Compound & Symmetry & System & Functional & Remark & Result \\
\hline
Sr-Ag-Zn compound SrAg$_2$Zn & R$\bar{3}$m & neutral zinc vacancy defect ($\mathrm{Vac_{Zn}}$), 32-atom supercell, referenced to the pure elements & HSE & doubtful: it includes the strain energy of another functional's geometry & energy of formation 1.03 eV \\
ruthenium monoboride & - & (11$\bar{2}$0)-oriented slab, thickness ≈ 7 Å, Fe substituted for the outermost Ru & r²SCAN & - & total magnetic moment per atom 0.37 μB/atom \\
Zr-Au-In compound ZrAuIn & - & (10$\bar{1}$0)-oriented slab, roughly 12 angstroms thick, using the ordered phase's crystallographic axes, outermost gold atoms replaced by silver & DFT-LDA & - & theoretical E$_{gap}$ 0.00 eV \\
Ta$_5$NbAs$_3$P$_3$ & P3m1 & carbon-for-phosphorus substitution ($\mathrm{C_{P}}$) (site 1 of 3), substituted fraction x = 1/9 & HSE & - & average DOS within approximately ±0.4 eV of the Fermi level 0.156 states/eV per atom \\